MgCs<sub>2</sub>Po<sub>2</sub> (space group Ibam) was studied in r²SCAN shifted to the HSE06 gap + SOC, where its zero-frequency electronic refractive index equals 2.24, its ε<sub>inf</sub> equals 5.02, its optical constant n at 589 nm equals 2.60, its long-wavelength refractive-index anisotropy equals 0.080, its 589 nm birefringence equals 0.123 and its direct optical absorption onset E<sub>onset</sub> at 1 μm⁻¹ equals 2.03 eV.
Fe(NO<sub>3</sub>)<sub>3</sub>·5H<sub>2</sub>O (space group P-1) was studied in r²SCAN+U+rVV10 shifted to the HSE06 gap, where its zero-frequency electronic refractive index equals 1.64, its ε<sub>inf</sub> equals 2.68, its optical constant n at 589 nm equals 1.67, its long-wavelength refractive-index anisotropy equals 0.163, its 589 nm birefringence equals 0.174 and its Abbe's number equals 29.
Within r²SCAN+rVV10 shifted to the HSE06 gap, ZnAgCsSe<sub>2</sub> (space group Cmme) is found to have a zero-frequency electronic refractive index of 2.31, an ε<sub>inf</sub> of 5.33, an optical constant n at 589 nm of 2.45, a long-wavelength refractive-index anisotropy of 0.101, a 589 nm birefringence of 0.138 and an Abbe's number of 12.
SrCa2WN4 (space group Pmn21) was studied in r²SCAN shifted to the HSE06 gap, where its zero-frequency electronic refractive index equals 2.21, its ε<sub>inf</sub> equals 4.87, its optical constant n at 589 nm equals 2.30, its long-wavelength refractive-index anisotropy equals 0.021, its 589 nm birefringence equals 0.027 and its Abbe's number equals 18.
Pb2CoPuO6 (space group C2/m) was studied in r²SCAN+U shifted to the HSE06 gap, where its zero-frequency electronic refractive index equals 2.55, its ε<sub>inf</sub> equals 6.49, its optical constant n at 589 nm equals 2.90, its long-wavelength refractive-index anisotropy equals 0.100, its 589 nm birefringence equals 0.138 and its direct optical absorption onset E<sub>onset</sub> at 1 μm⁻¹ equals 2.04 eV.
Within r²SCAN+rVV10 shifted to the HSE06 gap, AlCs<sub>2</sub>BSe<sub>4</sub> (space group C2) is found to have a zero-frequency electronic refractive index of 2.05, an ε<sub>inf</sub> of 4.20, an optical constant n at 589 nm of 2.12, a long-wavelength refractive-index anisotropy of 0.135, a 589 nm birefringence of 0.153 and an Abbe's number of 21.
Within r²SCAN+rVV10 shifted to the HSE06 gap, C10H16O4 (space group P21) is found to have a zero-frequency electronic refractive index of 1.59, an ε<sub>inf</sub> of 2.52, an optical constant n at 589 nm of 1.60, a long-wavelength refractive-index anisotropy of 0.049, a 589 nm birefringence of 0.052 and an Abbe's number of 71.
PbThP<sub>2</sub>O<sub>8</sub> (space group P-1) was studied in r²SCAN shifted to the HSE06 gap + SOC, where its zero-frequency electronic refractive index equals 1.87, its ε<sub>inf</sub> equals 3.51, its optical constant n at 589 nm equals 1.90, its long-wavelength refractive-index anisotropy equals 0.038, its 589 nm birefringence equals 0.039 and its Abbe's number equals 49.
Within r²SCAN+rVV10 shifted to the HSE06 gap, In<sub>2</sub>CdBr<sub>4</sub> (space group Pbam) is found to have a zero-frequency electronic refractive index of 2.24, an ε<sub>inf</sub> of 5.03, an optical constant n at 589 nm of 2.41, a long-wavelength refractive-index anisotropy of 0.071, a 589 nm birefringence of 0.103 and a direct optical absorption onset E<sub>onset</sub> at 1 μm⁻¹ of 2.65 eV.
Within r²SCAN shifted to the HSE06 gap, NpSr<sub>2</sub>O<sub>2</sub>N<sub>2</sub> (space group I4/mmm) is found to have a zero-frequency electronic refractive index of 2.58, an ε<sub>inf</sub> of 6.65, an optical constant n at 589 nm of 2.71, a long-wavelength refractive-index anisotropy of 0.522, a 589 nm birefringence of 0.548 and a direct optical absorption onset E<sub>onset</sub> at 1 μm⁻¹ of 1.79 eV.
Within r²SCAN shifted to the HSE06 gap, ordered Mg<sub>2.5</sub>Zn<sub>0.5</sub>N<sub>2</sub> (space group Pmmn) is found to have a zero-frequency electronic refractive index of 2.21, an ε<sub>inf</sub> of 4.87, an optical constant n at 589 nm of 2.39, a long-wavelength refractive-index anisotropy of 0.092, a 589 nm birefringence of 0.113 and a direct optical absorption onset E<sub>onset</sub> at 1 μm⁻¹ of 2.25 eV.
CdRb<sub>4</sub>Br<sub>6</sub> (space group R-3c) was studied in r²SCAN+rVV10 shifted to the HSE06 gap, where its zero-frequency electronic refractive index equals 1.72, its ε<sub>inf</sub> equals 2.96, its optical constant n at 589 nm equals 1.75, its long-wavelength refractive-index anisotropy equals 0.004, its 589 nm birefringence equals 0.003 and its Abbe's number equals 31.
Ga<sub>2</sub>CuAgSe<sub>4</sub> (space group I-4) was studied in r²SCAN shifted to the HSE06 gap, where its zero-frequency electronic refractive index equals 2.79, its ε<sub>inf</sub> equals 7.76, its optical constant n at 589 nm equals 3.07, its long-wavelength refractive-index anisotropy equals 0.020, its 589 nm birefringence equals 0.099 and its direct optical absorption onset E<sub>onset</sub> at 1 μm⁻¹ equals 1.43 eV.
DyPm<sub>2</sub>Cs<sub>3</sub>Se<sub>6</sub> (space group C2/m) was studied in r²SCAN+rVV10 shifted to the HSE06 gap, where its zero-frequency electronic refractive index equals 2.29, its ε<sub>inf</sub> equals 5.23, its optical constant n at 589 nm equals 2.44, its long-wavelength refractive-index anisotropy equals 0.084, its 589 nm birefringence equals 0.119 and its Abbe's number equals 10.
WCrLaCaO<sub>6</sub> (space group Pc) was studied in r²SCAN+U shifted to the HSE06 gap, where its zero-frequency electronic refractive index equals 2.38, its ε<sub>inf</sub> equals 5.66, its optical constant n at 589 nm equals 2.16, its long-wavelength refractive-index anisotropy equals 0.065, its 589 nm birefringence equals 0.230 and its direct optical absorption onset E<sub>onset</sub> at 1 μm⁻¹ equals 1.58 eV.
BiTeSe (space group C2/m) was studied in r²SCAN+rVV10 shifted to the HSE06 gap, where its zero-frequency electronic refractive index equals 4.29, its ε<sub>inf</sub> equals 18.4, its optical constant n at 589 nm equals 4.34, its long-wavelength refractive-index anisotropy equals 1.630, its 589 nm birefringence equals 1.018 and its direct optical absorption onset E<sub>onset</sub> at 1 μm⁻¹ equals 0.76 eV.